Simulation summary

Within r2SCAN, ordered Hg0.25Zn0.75S in P3m1 is found to have a hole effective mass (harmonic mean over directions) of 0.472 m_e.
Within PBE+D3(BJ), CeOTe in F-43m is found to have a hole effective mass (harmonic mean over directions) of 1.241 m_e.
Within PBE, ordered Ga0.8Al0.2As in I-4m2 is found to have a hole effective mass (harmonic mean over directions) of 0.075 m_e.
ordered MgSn0.5Si0.5N2 in I-4 (+2% biaxial strain parallel to (001)) was studied in PBEsol, where its hole effective mass (harmonic mean over directions) equals 0.992 m_e, its E_strained − E_unstrained equals 3.932 meV atom⁻¹ and its ⟨σ∥⟩ (tension positive) equals 2.608 GPa.
Within LAK, Pb2SnTiO6 in Imm2 is found to have a hole effective mass (harmonic mean over directions) of 0.714 m_e.
Within revPBE, NaCrSSe in R3m is found to have a hole effective mass (harmonic mean over directions) of 2.643 m_e and a maximum local spin moment of 2.809 μB.
Within PBEsol, Sr3Hf2ZrO9 in P-3m1 (remark: doubtful) is found to have a hole effective mass (harmonic mean over directions) of 1.219 m_e.
Ga2 N5 Sc2 Y1 in Imm2 (uniaxially strained by -0.8% along [001]) was studied in LDA, where its hole effective mass (harmonic mean over directions) equals 0.413 m_e, its E_strained − E_unstrained equals 0.738 meV atom⁻¹ and its axial stress under uniaxial loading (tensile positive) equals -2.736 GPa.
ordered CdS0.125Se0.125Te0.75 in Pmm2 was studied in PBE, where its hole effective mass (harmonic mean over directions) equals 0.217 m_e.
Within r2SCAN, ordered Ge0.4Si0.6 in C2/m (+2% biaxial strain parallel to (001)) is found to have a hole effective mass (harmonic mean over directions) of 0.171 m_e, an E_strained − E_unstrained of 9.178 meV atom⁻¹ and a ⟨σ∥⟩ (tension positive) of 3.501 GPa.
ordered Cd0.5Hg0.5Te in P3m1 was studied in mBJ, where its hole effective mass (harmonic mean over directions) equals 0.181 m_e.
Sr2HfSnN4 in C2/m was studied in PBEsol (remark: doubtful), where its hole effective mass (harmonic mean over directions) equals 0.437 m_e.